First-principles data

Task: estimate the PBEsol ΔSCF on r2SCAN+rVV10 geometries result for a Cl atom (bonded to 3 Mo of the surface) of the adsorbed product of the step SiH2Cl2 → SiH2Cl* + Cl* on uncovered (110) face of molybdenum (0.89 nm⁻² coverage) (remark: not checked against measurements; the product may have lower forms).
Answer: Cl 2p3/2 BE shift (after adding the work function of the surface without adsorbates, reference: Cl attached to Si in SiH2Cl2 vapor) -2.26 eV

Task: estimate the r2SCAN ΔSCF on r2SCAN+rVV10 geometries result for a Cl atom (bonded to Mo; accepting an H bond from O) of intact adsorbed MoOCl4 on hydroxylated α-Al2O3(0001) surface with 15.3 bridging OH groups per nm² (0.73 nm⁻² coverage) (remark: not checked against measurements; a bond of the surface opens; less sure, as electrons probably drifted into a level that the hole pulls down).
Answer: Cl 2p3/2 binding energy shift relative to Cl bonded to Mo in gas-phase MoOCl4 -3.50 eV and final-state component ΔE_final of the Cl 2p3/2 shift from Cl bonded to Mo in MoOCl4 gas -0.77 eV

Q: What does PBEsol ΔSCF on r2SCAN+rVV10 geometries give for a Cl atom (bonded to Zr, and to Si of the surface; one of 3 alike) of intact adsorbed ZrCl4 on adsorbate-free β-Si3N4(0001) (0.67 nm⁻² coverage) (remark: not checked against measurements; the surface is metastable, as it has a lower form)?
A: The Cl 2p3/2 binding energy shift relative to Cl bonded to Zr in gas-phase ZrCl4 is -0.64 eV.

Q: What does r2SCAN ΔSCF on r2SCAN+rVV10 geometries give for a Cl atom (in Cl2HSi; bonded to Si, and to Ni of the surface) of reacted SiHCl3 (split into Cl2HSi (on Ni and Si) and Cl (on Si)) on bare NiSi(010), in the setting Pnma, whose b is the shortest axis (coverage 0.89 per nm²) (remark: not checked against measurements; the thin slab distorts; the surface is metastable, as it has a lower form; other products may be lower)?
A: The Cl 2p3/2 BE shift (after adding the work function of the surface without adsorbates, reference: Cl attached to Si in SiHCl3 vapor) is -2.30 eV, the Cl 2p3/2 CLS in the initial-state approximation, relative to Cl bonded to Si in gas-phase SiHCl3, after addition of the adsorbate-free slab's work function is 0.26 eV and the final-state relaxation contribution to the Cl 2p3/2 chemical shift from chlorine bonded to silicon in the free SiHCl3 molecule, vacuum-referenced by adding the adsorbate-free surface's work function is -2.56 eV.

Q: What does r2SCAN ΔSCF on r2SCAN+rVV10 geometries give for a Cl atom (bonded to 3 Cu of the surface) of reacted SiCl2 (split into ClSi (on Cu) and Cl (on Cu)) on uncovered (111) face of copper (1.14 nm⁻² coverage) (remark: not checked against measurements; other products may be lower)?
A: The Cl 2p3/2 BE shift (after adding the work function of the surface without adsorbates, reference: Cl attached to Si in SiCl2 vapor) is -2.95 eV, the Cl 2p3/2 CLS in the initial-state approximation, relative to Cl bonded to Si in gas-phase SiCl2, after addition of the adsorbate-free slab's work function is 0.10 eV and the final-state relaxation contribution to the Cl 2p3/2 chemical shift from chlorine bonded to silicon in the free SiCl2 molecule, vacuum-referenced by adding the adsorbate-free surface's work function is -3.05 eV.

Task: estimate the r2SCAN ΔSCF on r2SCAN+rVV10 geometries result for a Cl atom (in Cl2Ti; bonded to Ti, and to Ru of the surface; one of 2 alike) of the adsorbed product of the step TiCl3* → TiCl2* + Cl* (earlier: TiCl4 dissociates at its bond to Cl) on uncovered (0001) face of ruthenium (0.99 nm⁻² coverage) (remark: not checked against measurements; the product may have lower forms).
Answer: Cl 2p3/2 BE shift (after adding the work function of the surface without adsorbates, reference: Cl attached to Ti in TiCl4 vapor) -2.32 eV, Cl 2p3/2 CLS in the initial-state approximation, relative to Cl bonded to Ti in gas-phase TiCl4, after addition of the adsorbate-free slab's work function 0.05 eV and final-state relaxation contribution to the Cl 2p3/2 chemical shift from chlorine bonded to titanium in the free TiCl4 molecule, vacuum-referenced by adding the adsorbate-free surface's work function -2.37 eV

Q: What does r2SCAN ΔSCF on r2SCAN+rVV10 geometries give for a Cl atom (bonded to 3 Ir of the surface) of reacted SiMeCl3 (split into CH3Cl2Si (on Ir) and Cl (on Ir)) on bare Ir(111) (coverage 0.98 per nm²) (remark: not checked against measurements; other products may be lower)?
A: The core-level Cl 2p3/2 binding-energy shift (relative to Cl bonded to Si in gaseous SiMeCl3, after adding the adsorbate-free surface's work function) is -1.97 eV, the initial-state part of the Cl 2p3/2 shift (relative to Cl bonded to Si in gaseous SiMeCl3, after adding the adsorbate-free surface's work function) is 1.75 eV and the final-state (screening) part of the Cl 2p3/2 shift (relative to Cl bonded to Si in gaseous SiMeCl3, after adding the adsorbate-free surface's work function) is -3.72 eV.

Task: estimate the HSE06 ΔSCF on r2SCAN+rVV10 geometries result for a Cl atom (in ClSi; bonded to Si) of the adsorbed product of the step O-H* + (O)2SiCl2* → (O)3SiCl* + HCl (earlier: SiCl4 binds at O-H and loses Cl as HCl, then the grafted group loses Cl as HCl to another O-H) on a-SiO2 with OH coverage of 4.1 nm⁻² (0.69 nm⁻² coverage) (remark: not checked against measurements; one small patch, and a learned potential made the glass; the surface is metastable, as it has a lower form; the product may have lower forms).
Answer: Cl 2p3/2 binding energy shift relative to Cl bonded to Si in gas-phase SiCl4 -0.92 eV

Task: estimate the r2SCAN ΔSCF on r2SCAN+rVV10 geometries result for a Cl atom (bonded to Si of the surface) of reacted TaCl5 (split into Cl4Ta (on Si) and Cl (on Si)) on bare (100)-oriented silicon surface with asymmetric dimers in a primitive (2×2) pattern (0.85 nm⁻² coverage) (remark: not checked against measurements; other products may be lower).
Answer: Cl 2p3/2 CLS w.r.t. site-averaged Ta-bound Cl in TaCl5(g) -1.98 eV, initial-state part of the Cl 2p3/2 shift (relative to Cl bonded to Ta in gaseous TaCl5, the mean over its unlike such atoms) -0.40 eV and final-state (screening) part of the Cl 2p3/2 shift (relative to Cl bonded to Ta in gaseous TaCl5, the mean over its unlike such atoms) -1.58 eV

Q: What does HSE06 ΔSCF on r2SCAN+rVV10 geometries give for a Cl atom (in Cl3Hf; bonded to Hf; accepting an H bond from O; one of 3 alike) of the adsorbed product of the step O-H* + HfCl4 → O-HfCl3* + HCl on hydroxylated rutile SnO2(110), with 4.7 terminal OH and 4.7 bridging OH per nm² (0.78 nm⁻² coverage) (remark: not checked against measurements; the product may have lower forms)?
A: The Cl 2p3/2 binding energy shift relative to Cl bonded to Hf in gas-phase HfCl4 is -2.32 eV.

Q: What does r2SCAN ΔSCF on r2SCAN+rVV10 geometries give for a Cl atom (bonded to Zr of the surface) of reacted HCl (split into Cl (on Zr) and H (on O)) on bare monoclinic ZrO2(-111) (coverage 0.75 per nm²) (remark: not checked against measurements; other products may be lower)?
A: The Cl 2p3/2 binding energy shift relative to Cl bonded to H in gas-phase HCl is -4.15 eV, the initial-state component of the Cl 2p3/2 binding energy shift with respect to Cl bound to H in gaseous HCl is -1.35 eV and the final-state component ΔE_final of the Cl 2p3/2 shift from Cl bonded to H in HCl gas is -2.80 eV.

Q: What does PBEsol ΔSCF on r2SCAN+rVV10 geometries give for a Cl atom (bonded to Al, and to Mg of the surface) of intact adsorbed AlMe2Cl on bare MgO(100) (coverage 0.71 per nm²) (remark: not checked against measurements)?
A: The core-level Cl 2p3/2 binding-energy shift (relative to Cl bonded to Al in gaseous AlMe2Cl) is -2.00 eV.